{"formula": "TiN", "sg": "Fm-3m", "case": "Mo on Ti's site at the top of the slip by 1/2[1-10] on (110)", "xc": "r²SCAN", "remark": "not checked against measurements", "ΔE_seg (site adjacent to the fault plane, nearest position, negative = segregation favored) [eV]": -0.372}
{"formula": "substitutional Sn at the Co site 0.7 Å below the Si-terminated CoSi2(111) surface", "case": "Sn moves off-site on relaxation", "xc": "RPBE on rescaled rev-vdW-DF2 geometries", "remark": "the same calculation in rev-vdW-DF2 missed its lab check on pure metals; the thin clean slab is slightly more stable with its upper planes slid; reference state: metastable, as a structure with a displaced host atom lies lower", "E_segr from a like site at 3.8 Å depth to this site (negative if exothermic) [eV]": -2.52}
{"formula": "ruthenium metal (Ru)", "sg": "P63/mmc", "case": "Os substituting for Ru at the unstable stacking fault for 1/3[1-100] slip on (0001)", "xc": "PBEsol on r²SCAN geometries", "remark": "not checked against measurements", "ΔE_seg (site adjacent to the fault plane, nearest position, negative = segregation favored) [eV]": 0.060, "minimum segregation energy among sites near the fault, negative if attractive [eV]": -0.013}
{"formula": "boron nitride (BN)", "sg": "F-43m", "case": "Bi replacing N at the coherent twin interface with (111) twin plane, ortho-twin, in the 0 charge state", "xc": "HSE06 on r²SCAN geometries", "remark": "not checked against measurements", "ΔE_seg (site adjacent to the fault plane, nearest position, negative = segregation favored) [eV]": -0.398}
{"formula": "gallium(III) phosphide (GaP)", "sg": "F-43m", "case": "Bi substituting for P at an intrinsic stacking fault (ISF) on (111), in the q = 0 charge state", "xc": "PBEsol on rescaled r²SCAN geometries (VASP)", "remark": "not checked against measurements", "ΔE_seg (site adjacent to the fault plane, nearest position, negative = segregation favored) [eV]": -0.048}
{"formula": "Sn in place of one Rh atom 4.0 Å below the Rh(110) surface", "xc": "BEEF-vdW on rescaled rev-vdW-DF2 geometries", "remark": "the same calculation in rev-vdW-DF2 missed its lab check on pure metals; reference state: run without spin, though it may be magnetic", "E_segr from a like site at 5.2 Å depth to this site (negative if exothermic) [eV]": -0.07}
{"formula": "Cu", "sg": "Fm-3m", "case": "Ag on Cu's site at the top of the slip by 1/6[11-2] on (111)", "xc": "RPBE on r²SCAN geometries", "remark": "not checked against measurements", "ΔE_seg (site adjacent to the fault plane, nearest position, negative = segregation favored) [eV]": -0.059}
{"formula": "aluminum (Al)", "sg": "Fm-3m", "case": "Zn substituting for Al at an intrinsic stacking fault (ISF) on (111)", "xc": "r²SCAN (VASP)", "remark": "not checked against measurements", "ΔE_seg (site adjacent to the fault plane, nearest position, negative = segregation favored) [eV]": 0.007, "minimum segregation energy among sites near the fault, negative if attractive [eV]": -0.005}
{"formula": "GaAs", "sg": "F-43m", "case": "Sn on Ga's site at the intrinsic stacking fault on (111), charge +1", "xc": "r²SCAN (VASP)", "remark": "not checked against measurements; uncertain by about 0.005 eV from the potential step across the fault", "dopant segregation energy at the site closest to the fault plane, taken from the side of the polar fault with the lower dopant energy, negative values meaning segregation is favored [eV]": -0.037}
{"formula": "Si", "sg": "Fd-3m", "case": "interstitial Ni at the coherent twin boundary on (111), charge 0", "xc": "PBEsol on rescaled r²SCAN geometries (VASP)", "remark": "not checked against measurements", "E_seg at the most favorable fault site, negative for attraction to the fault [eV]": -0.381}
{"formula": "gallium(III) nitride (GaN)", "sg": "P63mc", "case": "substitutional Si on the Ga site at the (11-20) prismatic stacking fault, 1/2[1-101] shift, net charge +1 in units of the elementary charge", "xc": "PBEsol on r²SCAN geometries", "remark": "not checked against measurements", "ΔE_seg (site adjacent to the fault plane, nearest position, negative = segregation favored) [eV]": 0.021, "minimum segregation energy among sites near the fault, negative if attractive [eV]": -0.194}
{"formula": "Pt", "sg": "Fm-3m", "case": "Zn on Pt's site at the intrinsic stacking fault on (111)", "xc": "PBEsol on r²SCAN geometries", "remark": "not checked against measurements", "ΔE_seg (site adjacent to the fault plane, nearest position, negative = segregation favored) [eV]": -0.003, "minimum segregation energy among sites near the fault, negative if attractive [eV]": -0.040}
{"formula": "W", "sg": "Im-3m", "case": "Au on W's site at the top of the slip by 1/2[1-11] on (110)", "xc": "r²SCAN", "remark": "not checked against measurements; the reference site may not be converged", "ΔE_seg (site adjacent to the fault plane, nearest position, negative = segregation favored) [eV]": -1.308, "Δγ per 1% of sites (dilute random solution estimate) [mJ/m²]": -69.0}
{"formula": "substitutional Sb at the Zr site 1.1 Å below the Si-terminated ZrSi2(021) surface", "case": "axes c < a < b, Sb relaxes off the site", "xc": "r²SCAN+rVV10 on rescaled rev-vdW-DF2 geometries", "remark": "the same calculation in rev-vdW-DF2 missed its lab check on pure metals; reference state: metastable, as a structure with a displaced host atom lies lower", "E_segr from a like site at 4.6 Å depth to this site (negative if exothermic) [eV]": -2.16}
{"formula": "InP", "sg": "F-43m", "case": "interstitial H at the intrinsic stacking fault on (111), charge +1", "xc": "HSE06 on r²SCAN geometries (VASP)", "remark": "not checked against measurements; uncertain by about 0.005 eV from the potential step across the fault", "minimum segregation energy over sites in the planar fault, for the side of the polar fault on which the defect has the lower energy, negative if bound to the fault [eV]": -0.047}
{"formula": "aluminium phosphide (AlP)", "sg": "F-43m", "case": "He interstitial at the (111) ISF, in the q = 0 charge state", "xc": "r²SCAN (VASP)", "remark": "not checked against measurements", "E_seg at the most favorable fault site, negative for attraction to the fault [eV]": -0.211}
{"formula": "zirconium (Zr)", "sg": "P63/mmc", "case": "Mo substituting for Zr at the I2 intrinsic stacking fault on (0001)", "xc": "PBEsol on r²SCAN geometries", "remark": "not checked against measurements; a lower structure may be missing", "ΔE_seg (site adjacent to the fault plane, nearest position, negative = segregation favored) [eV]": -0.096, "minimum segregation energy among sites near the fault, negative if attractive [eV]": -0.246}
{"formula": "indium(III) nitride (InN)", "sg": "P63mc", "case": "He_i at the I2 fault lying in the (0001) plane, in the q = 0 charge state", "xc": "r²SCAN", "remark": "not checked against measurements", "E_seg at the most favorable fault site, negative for attraction to the fault [eV]": 0.384, "minimum segregation energy among sites near the fault, negative if attractive [eV]": -0.001}
{"formula": "ruthenium aluminide (RuAl)", "sg": "Pm-3m", "case": "Fe substituting for Al at the unstable stacking fault for [001] slip on the (110) plane", "xc": "PBEsol on r²SCAN geometries", "remark": "not checked against measurements; the straight path's top, though a path that relaxes sideways is lower", "ΔE_seg (site adjacent to the fault plane, nearest position, negative = segregation favored) [eV]": 0.639, "minimum segregation energy among sites near the fault, negative if attractive [eV]": 0.005}
{"formula": "NiAl", "sg": "Pm-3m", "case": "Nb on Ni's site at the antiphase boundary on (110), with a shift of 1/2[1-11], after sliding sideways from the ideal structure", "xc": "RPBE on r²SCAN geometries", "remark": "not checked against measurements", "ΔE_seg (site adjacent to the fault plane, nearest position, negative = segregation favored) [eV]": -0.449}
{"formula": "Ge", "sg": "Fd-3m", "case": "In on Ge's site at the coherent twin boundary on (111), charge 0, with its carrier, as in a heavily doped crystal", "xc": "PBEsol on rescaled r²SCAN geometries (VASP)", "remark": "not checked against measurements", "ΔE_seg (site adjacent to the fault plane, nearest position, negative = segregation favored) [eV]": -0.032}
{"formula": "C_Sc in ScSi(010) (Sc termination, depth 2.6 Å)", "case": "axes c < a < b, C relaxes off the site", "xc": "RPBE on rescaled rev-vdW-DF2 geometries", "remark": "the same calculation in rev-vdW-DF2 missed its lab check on pure metals; run without spin, though it may be magnetic; metastable, as the impurity lies lower away from the site; reference state: run without spin, though it may be magnetic; reference state: metastable, as the impurity lies lower away from the site", "E_segr from a like site at 4.8 Å depth to this site (negative if exothermic) [eV]": -0.31}
{"formula": "niobium metal (Nb)", "sg": "Im-3m", "case": "Sb replacing Nb at the coherent twin interface with (112) twin plane, after in-plane rigid-body translation from the ideal configuration", "xc": "PBEsol on r²SCAN geometries", "remark": "not checked against measurements; the reference site may not be converged", "ΔE_seg (site adjacent to the fault plane, nearest position, negative = segregation favored) [eV]": -0.070}
{"formula": "silicon carbide (SiC)", "sg": "F-43m", "case": "Ti substituting for Si at an intrinsic stacking fault (ISF) on (111), in the q = 0 charge state", "xc": "HSE06 on r²SCAN geometries (VASP)", "remark": "not checked against measurements", "ΔE_seg (site adjacent to the fault plane, nearest position, negative = segregation favored) [eV]": -0.097, "minimum segregation energy among sites near the fault, negative if attractive [eV]": -0.093}